Crystal & System & Functional & Remark & Result \\
\hline
a free-standing (100) film of 6 cation layers cut from polar orthorhombic (Pca21) ZrO2 & polar axis c, 1×2 cell, bare, doped with 1 Mg for Zr and 1 O vacancy per 51 Å² cell, dopants in the middle layers & PBEsol on r²SCAN+rVV10 geometries & not checked against measurements; the doped film is only metastable; includes a rearrangement of a face & energy of solution of Mg from B1 MgO, releasing monoclinic ZrO$_{2}$ 1.345 eV per Mg; magnitude of the change in the vacuum-level step ΔE$_{vac}$ due to doping 0.15 eV \\
a free-standing (01-12) film of 8 cation layers cut from α (corundum, R-3c) Al2O3 & indexed on a 4.8 × 4.8 × 13.0 Å cell, 2×2 cell, bare, doped with 2 Mg for Al and 1 O vacancy per 97 Å² cell, dopants in the outermost cation layer & r²SCAN on r²SCAN+rVV10 geometries & not checked against measurements & solution energy (taking up rock-salt MgO and giving off corundum) 0.364 eV per Mg; dopant-induced shift in the vacuum-level step ΔE$_{vac}$ (dopant side minus far side) -0.48 eV \\